With GGA-PBEsol, we obtain for Pt₅Ir (space group C2/m) (at 16 GPa) a cell volume per atom of 14.2 Å³ per atom. With r²SCAN, we obtain for BiRuSr₂O₆ (space group Fm3̄m) an enthalpy of formation of -1.99 eV per atom. With r2SCAN+SOC, we obtain for In₃Ti₂Hf₃ (space group Immm) (+3.6% shear strain between [001] and [100]) a theoretical energy band gap of 0.00 eV. With HSE06, we obtain for Mn₈Pt (space group I4/mmm) a density of electronic states g(E) within roughly 0.2 eV on either side of the Fermi level of 0.778 states/eV per atom. With TM, we obtain for Ba3SrFe2S9 (space group P3m1) (remark: not the ground state) a density of electronic states g(E) within roughly 0.4 eV on either side of the Fermi level of 0.741 states/eV per atom and a largest on-site spin moment of 2.105 μ_B. With rev-vdW-DF2, we obtain for Te2As2Se (space group R-3m) a cell volume per atom of 26.6 Å³ per atom. With MS-PBEl, we obtain for Fe₃PuB₂ (space group P6/mmm) (remark: doubtful) a cell volume per atom of 10.6 Å³ per atom. Calculations on Hf₂GeSiO₈ (space group P4̄m2) (+1% biaxial strain in the (001) plane) with HSE06@PBE yield a theoretical energy band gap of 4.34 eV.